Calculated properties

transition-state theory on HSE06-D3(BJ)//r2SCAN+rVV10 with a CCSD(T) cluster correction predicts that the reaction O-H* + O-In(OH)2* → (O)2In(OH)* + H2O (condensation; following O-H* + InMe3 → O-InMe2* + CH4 and then O-InMe2* + H2O → O-InMe(OH)* + CH4 and then O-InMe(OH)* + H2O → O-In(OH)2* + CH4; the grafted In is bonded to one O and one OH of the surface) on OH-functionalized amorphous SiO2 (4.1 groups/nm²) (1.45 nm² supercell) (remark: not checked against measurements; one patch of a glass that a learned potential made; the products lie above the transition state) has a base-10 logarithm of the rate constant in s⁻¹ for crossing the activation barrier at 100 °C of 10.3, a base-10 logarithm of the rate constant in s⁻¹ for crossing the activation barrier at 200 °C of 10.8, a base-10 logarithm of the rate constant in s⁻¹ for crossing the activation barrier at 300 °C of 11.1 and a base-10 logarithm of the rate constant in s⁻¹ for crossing the activation barrier at 400 °C of 11.4.